| Formula | Space group | Functional | Magnetic moment [μB/atom] |
|---|---|---|---|
| chalcopyrite magnesium germanium arsenide | - | hybrid DFT (HSE06) | 0.00 |
| BaCO3 | P63mc | DFT (PBE) | 0.00 |
| intermetallic TaPdPt2 | Pmmn | r²SCAN+rVV10 | 0.00 |
| lanthanum technetium rhodium silicide (LaTcRh2Si2) | Cmmm | DFT (r2SCAN) | 0.00 |
| Li2HfAs2 | P-3m1 | DFT (r2SCAN) | 0.00 |
| zirconium indium nitride (Zr2InN) | P6_3/mmc | r²SCAN+rVV10 | 0.00 |
| Pb2BiCl | R-3m | r²SCAN+rVV10 | 0.00 |
| ZnH(BF4) | C2/c | HSE06+D3 | 0.00 |
| lutetium monotelluride | P6_3/mmc | DFT (r2SCAN) | 0.00 |
| yttrium tin carbide (Y2SnC) | P6_3/mmc | r²SCAN+rVV10 | 0.00 |
| lithium nickel hydride (LiNiH3) | Cmcm | DFT (r2SCAN) | 0.00 |
| sodium indium bromide (Na4InBr5) | I4/m | vdW-DF-cx | 0.00 |
| lanthanum osmium iodide (LaOsI) | R-3m | r²SCAN+rVV10 | 0.00 |
| lutetium aluminum fluoride (LuAlF6) | R-3 | r²SCAN+rVV10 | 0.00 |
| intermetallic Sr2Pd2Ag | Immm | DFT (r2SCAN) | 0.00 |
| intermetallic LaAuBi2 | P4/nmm | r²SCAN+rVV10 | 0.00 |
| Pd5Tl2Te2Se4 | C2/m | DFT (r2SCAN) | 0.00 |
| rhombohedral antimony triiodide | R-3 | r²SCAN+D4 | 0.00 |
| AlSbCl6 | P6_3 | r²SCAN+rVV10 | 0.00 |
| NaLiSr2H6 | Fm-3m | r²SCAN+rVV10 | 0.00 |
| Si2B3ON5 | Cm | DFT (r2SCAN) | 0.00 |
| platinum indium silicide (Pt5InSi) | P4/mmm | DFT (r2SCAN) | 0.00 |
| B2 ZnZr | - | DFT (r2SCAN) | 0.00 |
| Mg2NaAs2H | P4mm | DFT (PBE) | 0.00 |